Computed values

Q: What does r2SCAN+rVV10 give for S-covered NiAl(110) at a coverage of 1.1 S atoms/nm², starting from the clean surface (surface area of 0.92 nm² per cell)?
A: The Q_Bader (mean, before modification) of surface Ni that ends up bonded to 1 added S is -1.81 e, the avg. Bader partial charge, surface Ni carrying 1 added S, after modification is -1.40 e, the average initial length of the Ni–Al back bonds left unbroken by the modification, for surface Ni atoms that bond to 1 added S is 2.448 Å and the avg. Ni-Al back bond length, modified surface, intact bonds, surface Ni with 1 added S is 2.483 Å.